DFT results

Q: What does PBEsol+DMFT give for the $\mathrm{Te_{Al}}$ defect in pseudobrookite-type dialuminium titanium pentaoxide (on 1 of 12 sublattice sites)?
A: The largest local d moment surviving at long times in the paramagnet is 0.958 μ_B and the largest instantaneous d-shell magnetic moment is 1.401 μ_B.

Q: What does MACE-MPA-0+D3(BJ) (machine-learned potential) give for the $\mathrm{Ir_{Zn}}$ defect in kesterite CZGeS (on 1 of 4 sublattice sites)?
A: The substitution energy E$_{sub}$ is 2.49 eV.

Task: estimate the HLE17 result for Ni substituting for Al (site 1 of 2) in SrAl4O7 in C2/c (1 in 8) (remark: doubtful).
Answer: calculated largest energy gap near the Fermi level 3.485 eV
In experiments on SrAl4O7 (C2/c), the optical gap is 5.11 eV (powder, doped with 15% Dy3+, combustion synthesis, UV absorption).

Task: estimate the r²SCAN result for the neutral $\mathrm{V_{Mg}}$ defect in orthorhombic Zn$_{2}$CdMgO$_{4}$ in Pmm2, no. 25 (32-atom cell, chemical potentials of the pure elements).
Answer: formation enthalpy 8.75 eV

Task: estimate the HSE06 result for the (110) surface plane of tetragonal W$_{4}$Ti in I4/m, no. 87 (slab thickness = 10.0 Å) (remark: doubtful: it includes the strain energy of another functional's geometry).
Answer: E$_{surf}$ 4.15 J/m^2

Q: What does HSE12 give for a two-dimensional crystal of monoclinic ThSe$_{2}$Cl$_{2}$ in C2/m, no. 12 (2-layer)?
A: The electron affinity χ is 3.89 eV.

Task: estimate the r²SCAN result for the neutral $\mathrm{Hf_{Mn}}$ defect in cubic CoMnNbHf in F$\bar{4}$3m, no. 216 (32-atom cell, chemical potentials of the pure elements) (remark: doubtful: it includes the strain energy of another functional's geometry).
Answer: formation enthalpy 2.54 eV

Task: estimate the MS-B86bl result for the (100) surface plane of orthorhombic Mo$_{4}$W$_{3}$Ta in Immm, no. 71 (slab thickness = 7.9 Å).
Answer: calculated bandgap 0.00 eV

Q: What does PET-OMAD-S+D3(BJ) (machine-learned potential) give for GaAl3BAs5 in R3m (remark: without LO-TO splitting)?
A: The ω$_{max}$(Γ) is 636 cm⁻¹.

Q: What does r²SCAN give for a neutral Cd-on-Pb antisite in PbCdSn2Te4 in P2/m (32-atom cell)?
A: The mean outward NN displacement Δr around the defect is -0.107 Å and the maximum displacement of a host atom from its unrelaxed position is 0.113 Å.

Q: What does MACE-MPA-0 (machine-learned potential) give for V3W5 in Im-3m?
A: The E$_{form}$ is -0.08 eV atom⁻¹.

Q: What does r²SCAN give for CdHgSeTe in P1?
A: The a-axis length is 4.518 Å, the b-axis lattice constant is 9.015 Å and the c-axis length is 10.01 Å.